crystal & space group & theory & result \\
\hline
NiCo(PO₄)₂ & P2₁/m, no. 11 & r2SCAN+U & electron occupation of the 2p subshell per oxygen atom 5.0; VBM-referenced center of mass of the occupied O 2p partial DOS -3.06 eV \\
Sr₂ScSbO₆ & I4/m, no. 87 & r²SCAN & electron occupation of the 2p subshell per oxygen atom 5.2; VBM-referenced center of mass of the occupied O 2p partial DOS -1.84 eV \\
LaMn2Si2B & P4/mmm & r²SCAN & electron occupation of the 3p subshell per silicon atom 3.0; occupied Si 3p band center relative to the Fermi level -3.34 eV; electron occupation of the 2p subshell per boron atom 2.5; occupied B 2p band center relative to the Fermi level -3.40 eV \\
Mn₃Sb(PO₄)₄ & Cm, no. 8 & r2SCAN+U & electron occupation of the 3p subshell per phosphorus atom 1.0; VBM-referenced center of mass of the occupied P 3p partial DOS -6.84 eV; electron occupation of the 2p subshell per oxygen atom 5.0; VBM-referenced center of mass of the occupied O 2p partial DOS -4.71 eV \\
TlS2AtO8 & C2/m & r²SCAN & electron occupation of the 6p subshell per astatine atom 3.2; VBM-referenced center of mass of the occupied At 6p partial DOS -2.74 eV; electron occupation of the 2p subshell per oxygen atom 4.8; VBM-referenced center of mass of the occupied O 2p partial DOS -3.16 eV \\
NbH₁₀C₄OS₂Cl₃ & P1, no. 1 & r2SCAN+rVV10 & electron occupation of the 4d subshell per niobium atom 3.0; VBM-referenced center of mass of the occupied Nb 4d partial DOS -3.43 eV; electron occupation of the 1s subshell per hydrogen atom 0.7; VBM-referenced center of mass of the occupied H 1s partial DOS -5.26 eV; electron occupation of the 2p subshell per carbon atom 3.2; VBM-referenced center of mass of the occupied C 2p partial DOS -4.71 eV \\
Nb₂Cr₃Mn & P6₃/mmc, no. 194 & r²SCAN & electron occupation of the 4d subshell per niobium atom 4.2; occupied Nb 4d band center relative to the Fermi level -2.18 eV; electron occupation of the 3d subshell per chromium atom 5.2; occupied Cr 3d band center relative to the Fermi level -1.97 eV; electron occupation of the 3d subshell per manganese atom 5.7; occupied Mn 3d band center relative to the Fermi level -2.39 eV \\
TaNi₄Cu & F4̄3m, no. 216 & r²SCAN & electron occupation of the 5d subshell per tantalum atom 4.1; occupied Ta 5d band center relative to the Fermi level -3.27 eV; electron occupation of the 3d subshell per nickel atom 8.8; occupied Ni 3d band center relative to the Fermi level -2.38 eV; electron occupation of the 3d subshell per copper atom 9.7; occupied Cu 3d band center relative to the Fermi level -3.20 eV \\
Sr2GaSi3 & Pmm2 & r²SCAN & electron occupation of the 4s subshell per gallium atom 1.1; occupied Ga 4s band center relative to the Fermi level -7.87 eV; electron occupation of the 4p subshell per gallium atom 2.7; occupied Ga 4p band center relative to the Fermi level -3.42 eV; electron occupation of the 3p subshell per silicon atom 3.3; occupied Si 3p band center relative to the Fermi level -3.66 eV \\
La₈Ru₂Rh₃ & C2/m, no. 12 & r²SCAN & electron occupation of the 5d subshell per lanthanum atom 2.0; occupied La 5d band center relative to the Fermi level -1.94 eV; electron occupation of the 4f subshell per lanthanum atom 0.2; occupied La 4f band center relative to the Fermi level -1.91 eV; electron occupation of the 4d subshell per ruthenium atom 7.5; occupied Ru 4d band center relative to the Fermi level -1.99 eV \\
Sc₂GaGe & P2₁/m, no. 11 & r²SCAN & electron occupation of the 3d subshell per scandium atom 1.8; occupied Sc 3d band center relative to the Fermi level -1.58 eV; electron occupation of the 4s subshell per gallium atom 1.2; occupied Ga 4s band center relative to the Fermi level -6.44 eV; electron occupation of the 4p subshell per gallium atom 2.5; occupied Ga 4p band center relative to the Fermi level -2.48 eV \\
Ni8GaP2 & P-1 & r²SCAN & electron occupation of the 3d subshell per nickel atom 8.9; occupied Ni 3d band center relative to the Fermi level -2.06 eV; electron occupation of the 4s subshell per gallium atom 1.3; occupied Ga 4s band center relative to the Fermi level -7.80 eV; electron occupation of the 4p subshell per gallium atom 2.6; occupied Ga 4p band center relative to the Fermi level -4.02 eV \\